Calculated properties

## Al4 Cu3 Rh1 (Im-3m, cubic)
HISS results
remark: doubtful: the cell and its end members may not have kept one structure
energy of mixing from RhAl and CuAl in the Pm-3m structure: -68.70 meV/atom